TiV3O9 [C2/m] / r2SCAN+U / density: 3.69 g/cm^3 / energy relative to competing phases: 46 meV atom⁻¹
Ruddlesden-Popper Sr2TiO4 [I4/mmm] / r2SCAN+rVV10 / density: 5.06 g/cm^3 / energy relative to competing phases: -10 meV atom⁻¹ / cohesion energy: 6.30 eV per atom; vs observed: density = 4.7 g/cm³
NaYMgWO6 [P2_1] / r²SCAN / density: 6.05 g/cm^3 / energy relative to competing phases: -14 meV atom⁻¹ / cohesion energy: 6.11 eV per atom
Sc4CS3 [I4/mmm] / r²SCAN / density: 3.59 g/cm^3 / energy relative to competing phases: 75 meV atom⁻¹ / DOS(EF): 0.36 per eV per atom
Y2O2(CN2) [P63/mmc] / r²SCAN / density: 4.26 g/cm^3 / energy relative to competing phases: -65 meV atom⁻¹ / cohesion energy: 6.84 eV per atom
MoNi4As2 [P4_2/mnm] / r²SCAN / density: 9.16 g/cm^3 / energy relative to competing phases: 103 meV atom⁻¹ / cohesion energy: 4.41 eV per atom / DOS(EF): 0.58 per eV per atom
Co2Ga3 [P-3m1] / r²SCAN / density: 8.06 g/cm^3 / energy relative to competing phases: 33 meV atom⁻¹ / cohesion energy: 3.76 eV per atom / DOS(EF): 0.62 per eV per atom
Sr2Fe2Sn2N [C2/m] / r²SCAN / density: 5.70 g/cm^3 / energy relative to competing phases: 69 meV atom⁻¹ / cohesion energy: 3.93 eV per atom / DOS(EF): 0.36 per eV per atom
sodalite-type Ca4Al6O12Te / r²SCAN / density: 2.77 g/cm^3 / energy relative to competing phases: -5 meV atom⁻¹ / cohesion energy: 6.09 eV per atom
ScCoAl [Amm2] / r²SCAN / density: 4.66 g/cm^3 / energy relative to competing phases: 37 meV atom⁻¹ / cohesion energy: 4.56 eV per atom / DOS(EF): 0.58 per eV per atom
BaAg2S2 [P-3m1] / r2SCAN+rVV10 / density: 5.86 g/cm^3 / energy relative to competing phases: 15 meV atom⁻¹ / cohesion energy: 4.00 eV per atom
K4P2O6·4H2O [Cc] / r2SCAN+rVV10 / density: 2.26 g/cm^3 / energy relative to competing phases: 37 meV atom⁻¹ / cohesion energy: 4.15 eV per atom
PN2H [P2_12_12_1] / r²SCAN / density: 2.57 g/cm^3 / energy relative to competing phases: -52 meV atom⁻¹ / cohesion energy: 4.30 eV per atom
Nb2Fe3Co [P6_3/mmc] / r²SCAN / density: 8.40 g/cm^3 / energy relative to competing phases: 52 meV atom⁻¹ / cohesion energy: 5.31 eV per atom / DOS(EF): 1.12 per eV per atom
Zn2SnS4 [I-42m] / r2SCAN+rVV10 / density: 4.07 g/cm^3 / energy relative to competing phases: 49 meV atom⁻¹ / cohesion energy: 3.46 eV per atom
Ba2RhO4 [I4/mmm] / r²SCAN / density: 6.86 g/cm^3 / energy relative to competing phases: 10 meV atom⁻¹ / cohesion energy: 5.13 eV per atom / DOS(EF): 0.40 per eV per atom
BaAgP [P63/mmc] / r2SCAN+rVV10 / density: 5.95 g/cm^3 / energy relative to competing phases: -62 meV atom⁻¹ / cohesion energy: 3.87 eV per atom
ScCuSn [P63mc] / r²SCAN / density: 6.59 g/cm^3 / energy relative to competing phases: 18 meV atom⁻¹ / cohesion energy: 4.32 eV per atom / DOS(EF): 0.15 per eV per atom
YCo4B [P6/mmm] / r²SCAN / density: 7.54 g/cm^3 / energy relative to competing phases: 57 meV atom⁻¹ / cohesion energy: 5.08 eV per atom / DOS(EF): 0.57 per eV per atom
MgBeSi2P4 [I-4] / r²SCAN / density: 2.36 g/cm^3 / energy relative to competing phases: 54 meV atom⁻¹ / cohesion energy: 3.98 eV per atom
C4H2O2SCl2 [C2/c] / r2SCAN+D4 / density: 1.86 g/cm^3
Th3B2C3 [P2/m] / r²SCAN / density: 9.66 g/cm^3 / energy relative to competing phases: 4 meV atom⁻¹ / cohesion energy: 7.17 eV per atom / DOS(EF): 0.30 per eV per atom; vs observed: density = 9.94 g/cm³ (from unit cell)
Cd2ZnTe2Se [P3m1] / r2SCAN+rVV10 / density: 5.71 g/cm^3 / energy relative to competing phases: 37 meV atom⁻¹ / cohesion energy: 2.59 eV per atom
L21 Co2VAl / r²SCAN / density: 6.95 g/cm^3 / energy relative to competing phases: -81 meV atom⁻¹ / cohesion energy: 4.87 eV per atom / DOS(EF): 0.28 per eV per atom